Simulation summary

1. AgInGa5 (P4/mmm): r²SCAN a-axis length 4.076 Å, c-axis length 8.284 Å
2. PbSnSSe (Cm), arsenic replacing sulfur (site 1 of 2), substituted fraction x = 1/9: r²SCAN (remark: doubtful: the cells may differ in a second way, such as a distortion that only some of them made, so their differences needn't come from the stated change) a-axis length 7.333 Å, unit-cell parameter b 12.65 Å, c-axis length 7.501 Å, relative change in volume per atom -1.946 %